First-principles data

1. CaPdCuZn in R3m: GGA-PBEsol minimum optical phonon frequency ω_min at the Γ point (imaginary modes negative) 83.70 cm⁻¹, phonon resistivity ρph perpendicular to c at room temperature 6.877 μΩ-cm, c-axis resistivity due to electron-phonon scattering at room temperature 18.34 μΩ-cm, electron-phonon coupling constant λ 0.323, average distance an electron travels between collisions at room temperature 12.48 nm
2. titanium cobalt germanide TiCoGe in P6₃/mmc: PET-OMat-S (machine-learned potential) bulk modulus 158 GPa
3. K₂SrCdBiSb in I2₁2₁2₁: HSE E_f -0.65 eV per atom
4. CsNaCdSe2 in I-4m2: GGA-PBEsol CBM effective mass 0.18 m_e